Calculated properties

* AlRuLa2O6 in P4/mmm: WC electronic density of states near the Fermi level (within about 0.2 eV) 0.353 states/eV per atom
* NbTiO4 in I-4m2, under uniaxial strain of +1.6% in the [110] direction, other dimensions fixed: TPSS electronic density of states near the Fermi level (within about 0.2 eV) 0.505 states/eV per atom, DOS spin polarization near EF 74.29 %, maximum local spin moment 0.483 Bohr magnetons
* Nb2W in P-3m1: DFT (PBE) electronic density of states near the Fermi level (within about 0.2 eV) 0.950 states/eV per atom
* AsVSe4, 2D sheet, at the lattice parameters of AsNbSe4: DFT (PBEsol) electronic density of states near the Fermi level (within about 0.2 eV) 0.369 states/eV per atom
* Pd2PtWSi4 in Pm, at the lattice parameters of CoPtPd2Si4: DFT (PBE) electronic density of states near the Fermi level (within about 0.2 eV) 0.423 states/eV per atom
* ReW2S3Se3, sheet: DFT (PBE) electronic density of states near the Fermi level (within about 0.2 eV) 0.703 states/eV per atom
* Ru2Co3Ni3 in P-4m2: DFT-LDA electronic density of states near the Fermi level (within about 0.2 eV) 1.621 states/eV per atom, DOS spin polarization near EF -6.94 %, maximum local spin moment 1.021 Bohr magnetons
* Re in P6_3/mmc: DFT (PBEsol) electronic density of states near the Fermi level (within about 0.2 eV) 0.704 states/eV per atom, average vF 5.417 10⁵ m/s
* Hg3P2 in Pn-3m: r2SCAN meta-GGA electronic density of states near the Fermi level (within about 0.2 eV) 0.357 states/eV per atom
* NbTi in Pmmn: DFT (PBEsol) electronic density of states near the Fermi level (within about 0.2 eV) 1.130 states/eV per atom
* SbVSe4 in P-6m2: PBE+D3(BJ) electronic density of states near the Fermi level (within about 0.2 eV) 0.430 states/eV per atom, DOS spin polarization near EF -23.55 %, maximum local spin moment 0.965 Bohr magnetons
* PtFe in R-3m: MS2 electronic density of states near the Fermi level (within about 0.2 eV) 0.729 states/eV per atom, average vF 4.886 10⁵ m/s, DOS spin polarization near EF -50.46 %, maximum local spin moment 2.975 Bohr magnetons; vs measured: PtFe (CuAuI type, P4/mmm): ordered moment 2.8 μB (for Fe, 300 K, ordered, moment parallel to c, neutron diffraction)
* WNbCN in Pmm2, (010)-plane biaxial strain: -3%: DFT (PBEsol) electronic density of states near the Fermi level (within about 0.2 eV) 0.119 states/eV per atom, strain energy 51.40 meV atom⁻¹, mean in-plane normal stress in the tension-positive convention -26.60 GPa
* PdCoFe2 in I4/mmm: DFT-LDA electronic density of states near the Fermi level (within about 0.2 eV) 1.010 states/eV per atom, average vF 3.099 10⁵ m/s, DOS spin polarization near EF -60.75 %, maximum local spin moment 2.662 Bohr magnetons
* ordered Si0.5Ge0.5 in P6_3/mmc: GFN1-xTB (tight binding) electronic density of states near the Fermi level (within about 0.2 eV) 0.494 states/eV per atom, average vF 6.309 10⁵ m/s, relative total energy (P3m1 phase taken as zero) 368.1 meV atom⁻¹
* Ta3Nb2Ru5 in P2/m, +2.25% shear strain between [001] and [010]: DFT (PBE) electronic density of states near the Fermi level (within about 0.2 eV) 0.610 states/eV per atom, strain energy 2.520 meV atom⁻¹, τ_shear 2.244 GPa